Simulation summary

PBEsol gives ZrGeTe [P4/nmm] (remark: without LO-TO splitting) a highest-frequency Γ mode without LO–TO splitting of 238 cm⁻¹.
HSEsol predicts that HfRuAl$_2$ [F$\bar{4}$3m] (lattice parameters set to TiRuAl$_2$ values) has a calculated bandgap of 0.66 eV.
HSE06 gives Tl$_2$In$_3$Cl$_2$Br$_3$ [Cm] (remark: doubtful: it includes the strain energy of another functional's geometry) a mixing enthalpy with respect to C2/m Tl$_5$Cl$_2$Br$_3$ and C2/m In$_5$Cl$_2$Br$_3$ of 0.468 meV per atom.
LDA gives LaPd4Au [Cmmm] (on the lattice of LaPd4Cu) a density of electronic states g(E) within roughly 0.2 eV on either side of the Fermi level of 0.588 states/eV per atom.
MACE-MPA-0 (machine-learned potential) gives TaNbMoNi [F-43m] a ΔE$_f$ of -0.08 eV/atom.
spline MEAM (force field) gives open-framework Si (Si24) [Cmcm] (remark: without LO-TO splitting) a highest-frequency Γ mode without LO–TO splitting of 613 cm⁻¹. When Si (Fd-3m) is measured, the highest zone-centre phonon is 523 cm⁻¹ (298 K, Raman scattering).
LDA gives ordered Mg$_{0.5}$Hg$_{0.5}$Se [I$\bar{4}$2d] (-1% strain applied along the [001] axis) (remark: without LO-TO splitting) a highest-frequency Γ mode without LO–TO splitting of 303 cm⁻¹.
PET-OMAD-S (machine-learned potential) gives BeZn$_2$STe$_2$ [P6$_3$mc] (-1.5% biaxial strain parallel to (11$\bar{2}$0)) a frequency of the lowest Γ-point optical mode (negative values denote imaginary frequencies) of 27.94 cm⁻¹.
r2SCAN gives Ta$_3$TiV$_2$Cu$_2$ [Pmm2] a cell volume per atom of 15.2 Å^3/atom.
PBEsol gives LaIrBiO$_6$ [P312] (remark: without LO-TO splitting) a highest-frequency Γ mode without LO–TO splitting of 671 cm⁻¹.
LAK gives LiFeBr$_4$ [I$\bar{4}$] (lattice parameters set to LiFeCl$_4$ values) a magnetic moment per atom of 0.83 Bohr magnetons per atom.
r2SCAN+D3(BJ) predicts that KBrCl2 [P63/mmc] (remark: without LO-TO splitting) has a highest-frequency Γ mode without LO–TO splitting of 305 cm⁻¹.
PBEsol predicts that BaCaCuAg [Amm2] has a ΔE$_f$ of -0.11 eV/atom.
r2SCAN+D4 predicts that ordered In$_{0.6}$Al$_{0.4}$P [I$\bar{4}$m2] (+2% biaxial strain parallel to (001)) has an ε(0) of 11.4.
AK13 predicts that Rb$_2$NaTlI$_4$ [P2/m] has a calculated minimum vertical band gap of 5.184 eV.
RPA@r2SCAN predicts that NaLaTe$_2$ [R$\bar{3}$m] has a ΔE$_f$ of -1.58 eV/atom.
PBEsol predicts that Ca$_2$Ir$_2$GaSi [P4mm] has a cell volume per atom of 20.0 Å^3/atom.
r2SCAN+rVV10+SOC predicts that PtZn$_2$ [P$\bar{3}$m1] has a cell volume per atom of 14.3 Å^3/atom.
HSE06 gives PbPtS$_3$Se [C2/m] (lattice parameters set to SnPtS$_3$Se values) a calculated bandgap of 0.61 eV.
r2SCAN gives Hf$_5$Pd$_3$ [P4/mmm] (remark: without LO-TO splitting) a highest-frequency Γ mode without LO–TO splitting of 163 cm⁻¹.
PET-OMAD-S (machine-learned potential) gives In3Ga2Bi5 [R3m] a cell volume per atom of 35.4 Å^3/atom.
PBEsol gives Ba2AlTaO6 [Fm-3m] (at 4 GPa) a frequency of the lowest Γ-point optical mode (negative values denote imaginary frequencies) of 140.2 cm⁻¹, an average ε$_∞$ of 4.729, a n$_{avg}$ (long-wavelength limit, mean over directions) of 2.175 and a n$_e$ − n$_o$ of 0.000.
PBEsol+U gives ordered CsCd$_{0.5}$Zn$_{0.5}$F$_3$ [Fm$\bar{3}$m] (remark: without LO-TO splitting) a highest-frequency Γ mode without LO–TO splitting of 456 cm⁻¹.
MS2 predicts that ordered ScGa$_{0.5}$Al$_{0.5}$ [Pmma] (remark: doubtful: it includes the strain energy of another functional's geometry) has a ΔE$_f$ of -0.55 eV/atom.